Calculated properties

| Formula | Case | Functional | Remark | d_min(Co–S), q = +2 [Å] | d_min(Co–S), q = +1 [Å] |
|---|---|---|---|---|---|
| 1T-HfS₂ | cobalt in an interstitial position (Coᵢ) | DD-RSH-CAM | this charge state isn't settled | 2.52 | 2.51 |